Simulation summary

Crystal	Functional	Remark	Log10 of an upper bound on the high-pressure rate constant in s⁻¹ (200 °C)	Log10 of an upper bound on the high-pressure rate constant in s⁻¹ (300 °C)	Log10 of an upper bound on the high-pressure rate constant in s⁻¹ (400 °C)
gas-phase reaction CuCp(C2H4) → CuCp + C2H4	a collision-limit estimate on CCSD(T)//PBE0-D3(BJ)	not checked against measurements	-4.2	-0.5	2.1